Computed values

Task: estimate the DFT (PBEsol) result for Al-doped rutile TiO2 with 2 Al replacing Ti and 1 O vacancy per 8 formula units (lowest arrangement found, (110) film strained 50% of the way to the lattice of MoO2, space group Cm, the ideal rutile cell's axes a ≤ b, single domain at 0 K and fixed strain) (remark: the same calculation in r2SCAN+rVV10 missed its lab check; the cell is polar, so this may be a frozen ferroelectric's response; undoped rutile TiO2 comes out much too soft).
Answer: mean static permittivity 64.7, static permittivity normal to the film 33.5, static permittivity along a 40.6, static permittivity along b 40.6 and static permittivity along c 113